Task: estimate the DD-PBE0 on HSE06 geometries result for a complex of a C-on-O substitution and a W-on-Hf substitution in monoclinic hafnium oxide (charge -2, spin 1, on the O site with 4 Hf at a mean 2.20 Å, about C1 symmetry, nucleus: Hf with 6 O at 2.08 to 2.27 Å and 1 C at 2.16 Å, 3.26 Å from the atom with the most spin) (remark: hardly checked against measurements for such a metal; the isotropic part lacks core polarization).
Answer: isotropic ¹⁷⁷Hf hyperfine coupling a 22.4 MHz and axial ¹⁷⁷Hf hyperfine coupling b (A∥ = a + 2b) -0.58 MHz

Q: What does PBEsol on HSE06 geometries give for a complex of a Ga-on-Hf substitution and a La-on-Hf substitution in ordered Hf0.5Zr0.5O2 in Pc (polar orthorhombic phase, Hf and Zr in alternate (001) planes, charge -1, spin 1/2, about C1 symmetry, nucleus: Hf with 7 O at 2.07 to 2.19 Å, 2.13 Å from the atom with the most spin) (remark: this charge is never the stable one; the isotropic part lacks core polarization)?
A: The isotropic ¹⁷⁷Hf hyperfine coupling a is -10.8 MHz and the axial ¹⁷⁷Hf hyperfine coupling b (A∥ = a + 2b) is -0.29 MHz.

Q: What does PBEsol on HSE06 geometries give for vanadium (V, which isn't a vacancy) on Hf's site in HfSiO4 in I41/amd (charge -1, spin 1, about Cs symmetry, nucleus: Hf with 8 O at 2.10 to 2.29 Å, 3.52 Å from the atom with the most spin) (remark: hardly checked against measurements for such a metal; the isotropic part lacks core polarization)?
A: The isotropic ¹⁷⁷Hf hyperfine coupling a is 3.87 MHz and the axial ¹⁷⁷Hf hyperfine coupling b (A∥ = a + 2b) is 0.25 MHz.